Relaxed structures from a DFT study of interstitial Be at the threading screw (c-type) dislocation in AlN (P63mc)

They can include metastable forms and reference structures, such as a clean host or a free molecule. Learned potentials proposed many of the starting structures, and made any amorphous part.

The host after the guest has left (336 Al and 336 N atoms), relaxed in r2SCAN:
672
Lattice="17.0646 -18.8737 2.4891 20.2065 18.8737 -2.4891 0 0 9.9566" pbc="T T T"
N 26.646 11.687 -1.418
N 17.382 11.675 -1.339
N 15.847 14.344 -1.337
N 20.464 11.69 -1.21
N 23.555 11.696 -1.237
N 18.919 14.401 -1.107
N 22.013 14.403 -1.054
Al 14.239 9.881 -1.028
Al 26.673 9.885 -0.871
Al 15.807 7.219 -0.827
Al 17.357 9.883 -0.771
Al 15.804 12.547 -0.839
N 20.463 17.108 -0.803
Al 25.117 7.196 -0.738
Al 20.459 9.885 -0.656
Al 23.563 9.89 -0.689
Al 25.121 12.581 -0.676
Al 17.354 4.503 -0.557
Al 18.907 7.188 -0.648
Al 22.015 7.186 -0.618
Al 18.906 12.581 -0.629
Al 22.012 12.584 -0.577
Al 20.462 4.494 -0.463
Al 23.581 4.486 -0.511
Al 17.351 15.269 -0.523
Al 20.46 15.277 -0.396
Al 18.909 1.808 -0.229
Al 22.023 1.802 -0.213
N 4.914 4.506 -0.113
N 31.28 1.904 -0.033
Al 1.806 0.886 0.083
Al 4.9 0.885 0.085
Al 35.968 0.886 0.13
N 7.981 4.614 0.091
Al 14.119 -0.919 0.198
Al 7.942 0.929 0.246
N 9.337 2.075 0.169
N 32.837 4.532 0.208
Al 26.561 -0.912 0.309
Al 32.789 0.954 0.265
N 28.054 -2.022 0.401
N 9.598 7.203 0.397
Al 15.768 -3.577 0.493
Al 25.084 -3.606 0.533
Al 6.454 3.596 0.476
N 11.155 9.88 0.538
N 11.068 -4.496 0.599
N 11.162 4.503 0.584
N 29.836 -4.534 0.652
Al 11.067 1.502 0.67
N 29.717 4.518 0.683
Al 12.667 -3.524 0.823
Al 7.978 6.347 0.803
N 12.712 7.201 0.755
Al 26.604 -6.347 0.889
Al 28.14 -3.816 0.906
Al 29.755 -1.19 0.927
Al 31.306 3.527 0.895
Al 9.449 3.772 0.878
N 28.19 7.203 0.886
N 14.265 9.888 0.874
N 12.877 1.963 1.036
N 26.634 9.883 1.028
N 7.981 -4.481 1.054
N 14.286 4.553 1.094
N 15.823 7.207 1.074
N 17.368 9.894 1.129
N 15.819 12.583 1.058
Al 11.133 -6.28 1.178
N 31.502 -1.894 1.178
N 9.565 -1.732 1.22
N 26.619 4.51 1.151
Al 11.12 6.302 1.163
N 25.081 7.197 1.157
N 20.456 9.892 1.245
N 23.542 9.899 1.21
N 25.093 12.599 1.226
Al 9.574 -8.985 1.32
Al 29.757 -6.317 1.269
N 4.905 -4.473 1.344
N 28.147 1.778 1.324
N 17.352 4.472 1.343
Al 29.782 6.286 1.28
N 18.908 7.179 1.252
N 22.001 7.18 1.284
Al 12.675 8.993 1.313
N 18.912 12.602 1.27
N 22.001 12.603 1.323
N 20.451 4.469 1.439
N 23.553 4.467 1.393
N 17.36 15.3 1.369
Al 9.567 -3.614 1.509
N 6.433 -1.772 1.525
Al 28.224 8.988 1.469
Al 14.232 11.675 1.464
N 20.456 15.303 1.502
Al 8.019 -6.296 1.551
Al 31.331 -3.658 1.624
N 34.435 -1.754 1.619
N 15.773 1.749 1.579
N 25.092 1.755 1.601
Al 28.213 3.592 1.599
Al 12.707 3.682 1.555
Al 14.241 6.343 1.572
Al 26.664 6.309 1.648
Al 15.794 9.001 1.616
N 3.356 -1.768 1.664
N 18.885 1.767 1.672
N 21.995 1.764 1.687
Al 25.107 8.989 1.721
Al 17.348 11.681 1.741
Al 26.655 11.656 1.666
Al 15.784 14.36 1.729
Al 17.341 6.294 1.811
Al 18.9 8.985 1.797
Al 22.007 8.985 1.835
Al 23.557 11.685 1.841
Al 6.471 -3.606 1.913
Al 15.777 3.607 1.913
Al 20.452 6.288 1.914
Al 23.563 6.288 1.867
Al 20.453 11.683 1.867
N 17.299 -0.929 1.991
N 20.413 -0.925 1.982
N 23.499 -0.937 2.014
N 1.799 0.927 1.984
N 4.903 0.933 1.991
N 35.948 0.933 2.026
Al 25.129 3.598 1.972
Al 18.893 14.378 1.968
Al 22.006 14.378 2.023
Al 3.362 -3.599 2.072
N 14.094 -0.973 2.118
N 7.948 0.944 2.111
Al 18.891 3.599 2.076
Al 22.007 3.596 2.094
Al 7.885 -0.883 2.221
N 26.509 -0.936 2.165
Al 32.838 -0.918 2.24
Al 10.672 -0.712 2.202
Al 14.14 0.948 2.186
Al 26.681 0.931 2.211
N 32.75 0.966 2.177
N 18.868 -14.375 2.325
N 18.868 -3.611 2.26
N 21.978 -3.617 2.282
Al 4.897 -0.908 2.332
Al 17.319 0.911 2.336
Al 20.448 17.069 2.268
N 15.747 -14.369 2.415
N 20.425 -6.298 2.439
N 15.751 -3.615 2.388
N 25.092 -3.631 2.438
Al 1.806 -0.906 2.37
Al 35.973 -0.905 2.369
Al 20.436 0.91 2.371
Al 23.55 0.906 2.36
N 10.978 1.005 2.433
N 6.473 3.624 2.382
N 17.314 -11.686 2.509
N 20.425 -11.681 2.48
N 18.872 -8.99 2.517
N 17.317 -6.298 2.49
N 23.537 -6.311 2.536
N 23.52 -11.651 2.601
N 15.767 -8.997 2.629
N 21.977 -8.983 2.551
N 14.203 -11.666 2.689
N 25.093 -9.009 2.732
N 14.208 -6.334 2.689
N 12.637 -3.676 2.728
Al 15.739 -1.766 2.727
Al 18.86 -1.781 2.666
Al 21.953 -1.785 2.684
Al 3.353 1.784 2.669
N 9.554 3.701 2.737
N 8.024 6.329 2.704
Al 20.42 -15.295 2.849
N 26.627 -6.364 2.79
N 28.16 -3.848 2.773
Al 27.948 -2.049 2.822
Al 25.001 -1.784 2.807
N 29.618 -1.198 2.779
Al 6.436 1.788 2.77
Al 34.376 1.773 2.78
N 31.246 3.632 2.801
Al 17.316 -15.293 2.868
N 12.643 -8.984 2.883
Al 20.419 -4.482 2.915
Al 14.208 -15.288 3.032
Al 18.873 -12.598 3.028
N 11.077 -11.665 2.992
Al 17.323 -4.479 2.967
Al 23.514 -4.494 3.002
Al 9.493 1.855 3.042
Al 4.906 4.486 2.963
Al 15.771 -12.594 3.129
Al 21.967 -12.59 3.076
Al 17.33 -9.899 3.141
Al 20.422 -9.891 3.105
Al 18.876 -7.187 3.07
Al 21.966 -7.184 3.098
N 11.085 -6.296 3.079
N 11.16 6.282 3.064
Al 23.507 -9.879 3.221
N 9.535 -8.981 3.218
Al 15.788 -7.203 3.192
N 29.783 -6.313 3.169
Al 14.241 -4.535 3.175
Al 7.977 4.525 3.223
Al 32.862 4.503 3.236
N 29.739 6.314 3.185
N 12.709 8.979 3.213
Al 14.229 -9.886 3.323
Al 25.051 -7.22 3.281
Al 26.565 -4.577 3.294
Al 12.726 -1.955 3.315
Al 31.211 1.854 3.301
Al 12.669 -12.577 3.375
N 9.425 -3.719 3.379
N 28.193 8.999 3.369
N 14.257 11.69 3.361
Al 26.63 -9.884 3.471
Al 12.679 -7.197 3.476
N 7.958 -6.324 3.451
N 31.321 -3.613 3.515
N 12.674 3.528 3.453
N 28.081 3.764 3.474
N 14.253 6.277 3.466
N 26.607 6.35 3.549
Al 9.566 7.195 3.469
N 15.809 8.983 3.514
Al 11.123 -9.889 3.621
Al 28.18 -7.204 3.579
N 25.08 9.003 3.621
Al 11.122 9.893 3.619
N 17.362 11.689 3.638
N 26.636 11.676 3.566
N 15.809 14.405 3.615
Al 11.101 -4.509 3.665
Al 11.076 4.5 3.682
Al 29.754 4.527 3.745
N 17.353 6.271 3.71
N 18.907 8.978 3.697
N 22.001 8.982 3.737
N 23.55 11.702 3.742
Al 9.568 -7.203 3.837
Al 29.703 -4.535 3.757
N 6.43 -3.572 3.823
N 10.964 -1.367 3.798
N 15.792 3.566 3.804
N 20.45 6.272 3.814
N 23.543 6.271 3.77
Al 12.665 7.194 3.845
N 20.458 11.691 3.769
N 25.098 3.56 3.889
Al 14.226 9.893 3.949
N 18.909 14.399 3.87
N 22.012 14.405 3.925
N 3.342 -3.57 3.972
N 29.539 1.291 4.013
N 18.893 3.574 3.974
N 21.994 3.569 3.994
Al 28.22 7.212 3.955
N 7.905 -0.864 4.068
N 32.8 -0.895 4.148
Al 28.868 -0.31 4.111
N 26.631 0.819 4.124
N 14.13 0.87 4.1
Al 14.203 4.49 4.147
Al 15.78 7.194 4.149
Al 26.663 9.882 4.111
Al 15.783 12.586 4.123
Al 7.969 -4.59 4.17
Al 9.288 -2.051 4.203
Al 31.189 -1.849 4.208
N 4.883 -0.874 4.231
N 17.314 0.879 4.229
Al 25.091 7.227 4.241
Al 17.341 9.887 4.203
N 20.476 17.104 4.169
N 1.797 -0.877 4.269
N 35.959 -0.877 4.263
N 20.434 0.88 4.271
N 23.536 0.866 4.263
Al 12.463 1.768 4.255
Al 27.926 2.129 4.282
Al 26.613 4.617 4.253
Al 18.891 7.188 4.327
Al 20.45 9.886 4.322
Al 23.553 9.9 4.29
Al 18.899 12.58 4.348
Al 25.119 12.585 4.302
Al 4.903 -4.5 4.422
Al 17.321 4.495 4.418
Al 22.002 7.189 4.361
Al 22.008 12.587 4.402
Al 20.443 4.495 4.514
Al 23.556 4.491 4.469
Al 17.344 15.266 4.452
N 15.803 -1.822 4.623
N 18.883 -1.811 4.565
N 21.974 -1.817 4.586
Al 34.37 -1.807 4.647
N 3.382 1.811 4.569
Al 15.713 1.805 4.598
Al 20.46 15.275 4.58
Al 3.349 -1.806 4.748
Al 6.434 -1.806 4.662
N 25.035 -1.84 4.707
N 6.519 1.811 4.672
Al 18.869 1.808 4.741
Al 25.104 1.783 4.697
N 34.452 1.827 4.672
N 17.31 -15.259 4.767
N 20.426 -15.26 4.75
N 20.433 -4.503 4.815
N 28.078 -1.82 4.825
Al 21.992 1.806 4.764
N 14.187 -15.256 4.927
N 18.875 -12.578 4.928
N 17.328 -4.507 4.866
N 23.544 -4.516 4.904
N 9.7 1.86 4.899
N 4.94 4.5 4.865
N 15.758 -12.575 5.028
N 21.985 -12.57 4.977
N 17.327 -9.897 5.04
N 20.433 -9.886 5.006
N 18.88 -7.197 4.97
N 21.989 -7.193 4.999
N 23.541 -9.875 5.121
N 15.786 -7.227 5.091
N 14.266 -4.612 5.071
N 12.913 -2.071 5.149
Al 17.343 -0.88 5.064
Al 20.426 -0.882 5.065
Al 23.498 -0.879 5.118
Al 1.822 0.887 5.06
Al 4.936 0.883 5.074
Al 35.995 0.887 5.093
N 8.06 4.517 5.114
N 32.924 4.635 5.128
Al 17.308 -17.089 5.172
N 14.207 -9.879 5.221
N 25.104 -7.202 5.18
N 26.666 -4.501 5.188
Al 14.305 -0.923 5.225
Al 8.13 0.924 5.175
N 31.55 2.108 5.161
N 12.642 -12.552 5.265
Al 18.883 -3.579 5.34
Al 26.542 -0.937 5.256
Al 32.929 0.956 5.256
Al 18.871 -14.395 5.403
N 26.668 -9.886 5.37
N 12.649 -7.201 5.378
Al 21.977 -3.585 5.359
N 9.613 7.198 5.367
Al 15.763 -14.396 5.493
N 11.093 -9.882 5.522
N 28.227 -7.197 5.477
Al 20.428 -6.281 5.518
Al 15.79 -3.593 5.455
Al 25.061 -3.595 5.527
Al 6.479 3.581 5.471
N 11.159 9.89 5.519
Al 17.328 -11.698 5.587
Al 20.423 -11.69 5.559
Al 18.88 -8.989 5.594
Al 21.972 -8.981 5.633
Al 17.337 -6.287 5.565
Al 23.526 -6.288 5.621
N 11.089 -4.498 5.564
Al 11.184 -1.495 5.649
N 11.182 4.503 5.575
Al 23.512 -11.671 5.69
Al 15.793 -9.004 5.709
N 9.539 -7.194 5.737
N 29.756 -4.47 5.652
N 29.732 4.497 5.653
N 12.708 7.194 5.741
Al 14.227 -11.683 5.758
Al 25.079 -8.989 5.813
Al 14.267 -6.346 5.783
Al 29.829 1.677 5.816
Al 9.582 3.53 5.8
Al 8.02 6.295 5.774
N 14.263 9.887 5.848
Al 26.634 -6.289 5.863
Al 12.799 -3.768 5.858
Al 28.165 -3.482 5.872
Al 31.471 3.792 5.907
N 28.189 7.213 5.856
Al 12.679 -8.992 5.962
N 9.376 -1.956 6.015
N 14.272 4.488 6.029
N 15.814 7.19 6.045
N 26.645 9.905 6.01
N 15.84 12.561 6.023
Al 11.127 -11.676 6.078
Al 11.131 -6.298 6.143
N 7.967 -4.546 6.074
N 27.969 2.012 6.116
N 25.074 7.223 6.141
N 17.37 9.881 6.102
Al 29.726 -6.269 6.243
N 31.164 -1.718 6.179
N 12.687 1.74 6.195
N 26.592 4.582 6.155
Al 11.117 6.286 6.153
N 18.908 7.177 6.229
N 20.458 9.891 6.223
N 23.543 9.909 6.19
N 18.92 12.596 6.249
N 25.105 12.611 6.202
Al 9.576 -8.987 6.295
N 4.903 -4.467 6.322
N 17.351 4.476 6.321
Al 29.78 6.301 6.253
N 22 7.182 6.262
Al 12.678 8.989 6.29
N 22.008 12.606 6.301
N 20.454 4.469 6.416
N 23.549 4.469 6.369
Al 28.231 9.001 6.448
Al 14.241 11.674 6.433
N 17.391 15.299 6.358
Al 9.545 -3.676 6.536
Al 31.279 -3.577 6.543
N 15.822 1.777 6.502
Al 12.685 3.62 6.484
Al 14.234 6.301 6.525
N 20.475 15.303 6.479
Al 8.012 -6.337 6.553
N 3.372 -1.765 6.649
N 34.455 -1.774 6.552
N 6.481 -1.743 6.558
N 25.121 1.735 6.596
N 18.902 1.77 6.643
Al 15.791 8.989 6.588
Al 26.679 11.69 6.644
N 22.011 1.762 6.667
Al 28.154 3.718 6.652
Al 26.653 6.361 6.653
Al 25.109 9.012 6.705
Al 17.361 11.662 6.717
Al 15.842 14.307 6.717
Al 17.341 6.295 6.788
Al 23.562 6.292 6.846
Al 18.903 8.98 6.774
Al 22.01 8.988 6.813
Al 20.461 11.681 6.846
Al 23.568 11.694 6.82
Al 6.477 -3.601 6.893
Al 15.783 3.612 6.89
Al 20.454 6.289 6.892
Al 18.919 14.371 6.949
N 17.345 -0.928 6.97
N 20.446 -0.925 6.965
N 23.563 -0.935 7.013
N 1.825 0.926 6.961
N 4.947 0.934 6.969
N 35.993 0.932 6.999
Al 25.121 3.598 6.951
Al 22.023 14.38 7.002
N 17.333 -17.06 7.071
Al 3.365 -3.596 7.054
N 26.76 -0.977 7.15
N 14.302 -0.937 7.089
N 8.155 0.98 7.096
N 32.942 0.953 7.13
Al 18.896 3.601 7.05
Al 22.009 3.596 7.076
N 18.885 -3.611 7.24
Al 8.114 -0.942 7.165
Al 11.579 0.721 7.178
Al 14.368 0.89 7.198
Al 26.761 0.956 7.239
N 18.884 -14.375 7.304
N 21.996 -3.617 7.258
Al 1.824 -0.907 7.348
Al 4.935 -0.906 7.314
Al 33.05 -0.854 7.283
Al 36.008 -0.906 7.34
Al 30.302 -0.616 7.327
Al 17.358 0.913 7.311
Al 20.485 17.068 7.253
N 15.773 -14.362 7.393
N 20.436 -6.299 7.418
N 15.775 -3.618 7.361
N 25.111 -3.62 7.419
N 11.274 -0.994 7.41
Al 20.454 0.91 7.351
Al 23.573 0.909 7.355
N 6.495 3.62 7.366
N 17.327 -11.682 7.487
N 20.438 -11.684 7.46
N 18.88 -8.991 7.495
N 21.99 -8.988 7.532
N 17.328 -6.3 7.466
N 23.549 -6.303 7.52
N 29.921 1.077 7.51
N 23.548 -11.676 7.586
N 15.777 -8.987 7.608
Al 18.892 -1.781 7.649
Al 3.38 1.784 7.644
N 14.228 -11.635 7.658
N 25.107 -8.998 7.71
N 14.225 -6.321 7.683
N 12.695 -3.692 7.717
Al 15.812 -1.783 7.749
Al 21.995 -1.786 7.665
Al 6.508 1.77 7.705
N 9.612 3.682 7.705
N 8.038 6.338 7.666
Al 17.332 -15.292 7.846
Al 20.437 -15.295 7.827
N 26.666 -6.322 7.752
N 28.242 -3.615 7.808
Al 25.129 -1.773 7.768
Al 34.464 1.798 7.79
N 31.347 3.737 7.766
N 12.647 -8.976 7.862
Al 17.339 -4.483 7.941
Al 20.434 -4.482 7.893
Al 4.918 4.478 7.944
Al 14.235 -15.272 7.989
Al 18.883 -12.597 8.006
N 11.089 -11.659 7.982
Al 18.884 -7.187 8.048
N 11.09 -6.272 8.044
Al 23.535 -4.483 7.989
Al 12.756 -1.847 8.021
Al 15.784 -12.584 8.102
Al 21.982 -12.596 8.057
Al 17.337 -9.895 8.12
Al 20.43 -9.892 8.084
Al 21.979 -7.185 8.077
N 29.785 -6.288 8.144
Al 31.419 1.908 8.108
N 11.165 6.301 8.054
N 29.738 6.29 8.149
Al 23.526 -9.888 8.197
N 9.54 -8.963 8.196
Al 15.8 -7.196 8.179
Al 25.08 -7.198 8.247
Al 14.271 -4.519 8.203
Al 26.632 -4.516 8.218
Al 8.005 4.537 8.152
N 12.717 8.985 8.19
Al 14.242 -9.866 8.302
Al 9.523 1.959 8.292
Al 32.919 4.54 8.276
N 28.197 8.987 8.347
N 14.282 11.664 8.333
Al 12.715 -12.517 8.359
Al 26.637 -9.887 8.447
Al 12.683 -7.187 8.449
N 7.999 -6.266 8.448
N 31.445 -3.661 8.425
N 9.578 -3.518 8.433
N 12.828 3.726 8.355
N 14.295 6.33 8.426
Al 28.227 -1.913 8.47
N 28.205 3.548 8.534
N 26.646 6.288 8.545
Al 9.568 7.196 8.452
N 15.828 8.992 8.489
Al 11.126 -9.876 8.603
Al 28.192 -7.189 8.561
Al 11.149 4.512 8.641
N 25.096 8.988 8.602
Al 11.125 9.881 8.596
Al 11.174 -4.493 8.662
Al 29.8 -4.505 8.717
N 17.369 6.277 8.691
N 23.555 6.266 8.745
N 18.919 8.975 8.676
N 22.008 8.979 8.714
Al 9.586 -7.184 8.828
N 6.462 -3.558 8.784
N 11.288 1.378 8.775
N 15.825 3.578 8.8
N 25.112 3.552 8.847
Al 29.815 4.504 8.755
N 20.462 6.27 8.792
Al 12.683 7.205 8.811
N 29.93 -1.252 8.932
Al 28.234 7.195 8.947
N 3.363 -3.569 8.952
N 14.349 0.871 9.045
N 18.915 3.572 8.951
N 22.012 3.567 8.975
Al 8.05 -4.483 9.128
N 8.123 -0.861 9.08
N 32.982 -0.872 9.118
N 26.737 0.827 9.145
Al 14.285 4.595 9.146
Al 9.787 -1.762 9.238
N 1.827 -0.877 9.247
N 4.941 -0.873 9.207
N 36.012 -0.874 9.237
N 17.372 0.879 9.21
N 20.463 0.878 9.25
N 23.579 0.87 9.249
Al 12.965 2.058 9.18
Al 26.688 4.5 9.229
Al 31.564 -2.013 9.315
Al 4.935 -4.489 9.398
Al 28.338 1.808 9.442
N 18.866 -1.809 9.548
N 3.356 1.812 9.543
Al 6.541 -1.799 9.577
N 15.73 -1.806 9.65
N 21.98 -1.818 9.561
N 6.443 1.826 9.601
Al 15.821 1.811 9.639
N 17.325 -15.258 9.747
N 20.439 -15.261 9.727
Al 3.389 -1.804 9.719
N 25.084 -1.841 9.657
Al 34.47 -1.811 9.683
Al 25.176 1.793 9.656
N 34.398 1.816 9.69
N 17.307 -4.497 9.844
N 20.428 -4.5 9.794
N 14.214 -15.243 9.896
N 18.879 -12.575 9.906
N 18.872 -7.19 9.949
N 23.545 -4.512 9.889
N 12.548 -1.852 9.878
N 15.766 -12.564 10.003
N 21.99 -12.576 9.957
N 17.322 -9.884 10.02
N 20.431 -9.885 9.984
N 21.983 -7.193 9.976
Al 20.426 -0.885 10.04
N 23.537 -9.882 10.094
N 15.764 -7.193 10.075
N 25.09 -7.227 10.146
N 26.628 -4.604 10.111
N 14.189 -4.511 10.093
Al 17.312 -0.878 10.053
Al 23.523 -0.89 10.072
Al 17.338 -17.088 10.153
N 14.209 -9.865 10.201
N 12.669 -12.532 10.257
N 26.667 -9.887 10.349
N 12.636 -7.19 10.347
Al 18.873 -3.577 10.317
Al 21.977 -3.583 10.338
Al 18.882 -14.393 10.381
Al 15.781 -14.383 10.469
Al 20.427 -11.69 10.536
N 11.091 -9.879 10.5
N 28.229 -7.205 10.466
Al 17.328 -6.277 10.548
Al 20.424 -6.279 10.495
Al 17.332 -11.689 10.565
Al 18.878 -8.984 10.573
Al 21.971 -8.981 10.607
Al 23.524 -6.293 10.592
Al 14.243 -11.663 10.749
Al 23.517 -11.676 10.658
Al 15.786 -8.982 10.689
N 9.542 -7.187 10.724
Al 25.07 -9.004 10.788
Al 14.227 -6.291 10.754
Al 12.677 -8.981 10.94
Al 11.126 -11.677 11.052
N 17.311 -17.061 12.053
